Computed values

| crystal | space group | functional | modulus of rigidity (G) [GPa] | tensile modulus [GPa] |
|---|---|---|---|---|
| NiVTcO$_{7}$ | P$\bar{3}$ | r2SCAN+U+rVV10 | 40 | 98 |
| Ta2Os4IrGeB2 | P4/mbm | r2SCAN meta-GGA | 164 | 422 |
| Zr$_{5}$CSb$_{3}$ | P6$_{3}$/mcm | DFT (PBEsol) | 74 | 186 |
| Ti$_{4}$Nb$_{2}$V$_{2}$Re$_{4}$Hg$_{3}$ | Cmmm | r2SCAN meta-GGA | 70 | 182 |